Calculated properties

r2SCAN+U gives orthorhombic Cu2La2O5 in Pbam a density of 7.17 g cm⁻³ and an E_compound − E_competing phases of 18 meV per atom.
r2SCAN+rVV10 predicts that tetragonal AsBaCr in P4/nmm has an elastic shear modulus of 24 GPa and a Young modulus of 60 GPa.
r2SCAN+U gives monoclinic Cu2NiO5Zn in C2/m a ΔEf of -0.97 eV atom⁻¹.
r2SCAN meta-GGA gives orthorhombic B4Co9Mn7 in Cmmm an average volume per atom of 10.3 A^3/atom.
r2SCAN+rVV10 predicts that rhombohedral Ge3Se4 in R-3m has a calculated Eg of 0.00 eV.
r2SCAN+rVV10 gives rhombohedral Ga7Te10 in R32 a calculated Eg of 1.15 eV.
r2SCAN meta-GGA gives Cs3CdO2(NO3) in P-1 an average volume per atom of 22.9 A^3/atom.
r2SCAN+rVV10 predicts that the rhombohedral In2Sb2Te3 (0001) surface in R-3m has a γ_surf of 0.23 J/m².
r2SCAN+rVV10 predicts that the monoclinic CsFeSe2 (1 0 0) surface in C2/m has a γ_surf of 0.25 J/m².
GGA-PBEsol predicts that monoclinic AlGe5MnMo2 in C2 has an elastic shear modulus of 114 GPa and a Young modulus of 281 GPa.
r2SCAN meta-GGA predicts that monoclinic CaFeIn3O4 in C2/m has an average volume per atom of 14.3 A^3/atom.
r2SCAN meta-GGA predicts that monoclinic N2TiZr5 in P2/m has a density of 6.31 g cm⁻³, an E_compound − E_competing phases of 51 meV per atom, a cohesive energy of 6.34 eV atom⁻¹ and a total DOS at the Fermi energy of 0.54 per eV per atom.
r2SCAN meta-GGA predicts that tetragonal AlBaHf in P4/nmm has an average volume per atom of 31.8 A^3/atom.
r2SCAN+rVV10 predicts that monoclinic EuN3Ni3 in C2/c has a density of 7.68 g cm⁻³, an E_compound − E_competing phases of 115 meV per atom, a cohesive energy of 4.78 eV atom⁻¹ and a total DOS at the Fermi energy of 0.72 per eV per atom.
r2SCAN+U+rVV10 predicts that triclinic FeO(OH)·H2O in P1 has an elastic shear modulus of 32 GPa and a Young modulus of 83 GPa.
r2SCAN meta-GGA gives monoclinic Ba5C2CuO2 in Pm (remark: the magnetic order is undecided) a maximum atomic magnetic moment μ_max of 0.05 Bohr magnetons, a net magnetization of 0.01 T and a magnitude of the spin polarization at the Fermi level of 6 %.